Computed values

| compound | space group | system | functional | remark | result |
|---|---|---|---|---|---|
| Co9Cu5 | P3m1 | -1.6% biaxial strain in the (0001) plane | PET-OMat-S (machine-learned potential) | - | volume 10.9 Å³/atom |
| yttrium oxyorthogermanate | C2/c, No. 15 | -2.4% biaxial strain in the (100) plane | PBEsol | doubtful | m_h* (harmonic average over directions) 2.799 mₑ |